| Crystal | Symmetry | System | Theory | Remark | Result |
|---|---|---|---|---|---|
| rhombohedral CsNaTlBi | R3m, #160 | Sn on the Bi site, substitution level 1/8 | SevenNet-l3i5 (machine-learned potential) | - | substitution energy 0.67 eV |
| CaC2-type YC$_{2}$ | - | Cl on the C site, substitution level 1/16 | WC | doubtful: it includes the strain energy of another functional's geometry | substitution energy 1.28 eV |
| hexagonal AlB$_{2}$ | P6/mmm, #191 | Ge on the Al site, substitution level 1/8 | PBEsol | - | density of states within about 0.4 eV of the Fermi level 0.124 states/eV per atom |
| Sc4RhGa3 | P4/mmm | - | optB88-vdW | - | density of states within about 0.2 eV of the Fermi level 0.532 states/eV per atom |
| SrLaCuTe3 | P21/m | - | PBEsol | - | lowest optical phonon at the zone centre (negative if imaginary) 21.45 cm⁻¹ |
| Mg4NiO5 | C2/m | Fe substituting for Ni, 1 in 5 | HSE06 | doubtful | theoretical widest gap near the Fermi level 3.308 eV |
| orthorhombic Ru$_{2}$Al$_{11}$Pb | Imm2, #44 | two dopants in close proximity | r2SCAN+SOC | - | density of states within about 0.4 eV of the Fermi level 0.330 states/eV per atom |
| (100)-oriented tetragonal RhNi surface | I4$_{1}$/amd, #141 | film thickness 9.0 Å | LDA | - | work function 5.42 eV |